First-principles data

- amorphous oxide of Ga and Zn in the atomic ratio 2:1, Ga atom (with a share of the trapped electrons; neighbours O at 1.85, 1.88 and 1.90 Å; nearest metal Zn at 2.49 Å; 4.39 Å from the defect) at interstitial H (charge -1; as a hydroxyl; nearest metals Ga at 2.3 Å, Zn at 2.4 Å, Ga at 2.5 Å, Ga at 2.5 Å and Zn at 2.7 Å): LAK on r2SCAN geometries (remark: such values missed their lab check; a learned potential made the glass; metals trap two of the electrons; includes a lasting rearrangement of the glass) quadrupole coupling C_Q of ⁷¹Ga -12.9 MHz, field-gradient asymmetry η 0.74
- amorphous In-Ga oxide (In:Ga = 1:1), Ga atom (bonded to 5 O; 3.75 Å from the defect) at an O vacancy (charge 0; the missing O was bonded to 2 In and 2 Ga; nearest metals Ga at 1.3 Å, In at 1.9 Å, In at 2.2 Å, Ga at 2.6 Å and Ga at 3.6 Å): HSE06 on r2SCAN geometries (remark: such values missed their lab check; a learned potential made the glass) quadrupole coupling C_Q of ⁷¹Ga -16.9 MHz
- a-InGaZnO4, Ga atom (bonded to 4 O; 3.28 Å from the defect) at an O vacancy holding one H (charge -1; as H on metal; the missing O was bonded to 2 Ga and 1 Zn; nearest metals Ga at 1.4 Å, Zn at 1.9 Å, Ga at 2.3 Å, Ga at 3.0 Å and Zn at 3.4 Å): HSE06 on r2SCAN geometries (remark: such values missed their lab check; a learned potential made the glass; it may ionize in a larger cell; metals trap two of the electrons, and in HSE06 such forms are almost never as stable as charge +1) quadrupole coupling C_Q of ⁷¹Ga -11.6 MHz
- amorphous oxide of In and Ga in the atomic ratio 1:2, Ga atom (bonded to 5 O; 3.14 Å from the defect) at interstitial H (charge -1; as H on metal; nearest metals Ga at 1.5 Å, Ga at 2.5 Å, Ga at 3.0 Å, Ga at 3.1 Å and Ga at 3.3 Å): LAK on r2SCAN geometries (remark: such values missed their lab check; a learned potential made the glass; usually not the lowest form at this charge) quadrupole coupling C_Q of ⁷¹Ga -13.5 MHz